Calculated properties

According to MACE-MPA-0 (machine-learned potential), Al<sub>2</sub>AgCo (P4/mmm, tetragonal) (uniaxially strained by +2% along [001]) has an atomic volume of 14 Å³/atom.

At the PET-OMat-S (machine-learned potential) level, PbZnTa<sub>2</sub> (Pmmm, orthorhombic) shows an atomic volume of 19 Å³/atom.

At the r2SCAN+rVV10 level, Ag2Cu2SeTe (P4mm) shows an atomic volume of 19 Å³/atom.

According to MACE-MPA-0 (machine-learned potential), SnCuAg<sub>2</sub> (Pmn2<sub>1</sub>, orthorhombic) (biaxial ε<sub>∥</sub> = -1.6%, (100) plane) has an atomic volume of 18 Å³/atom.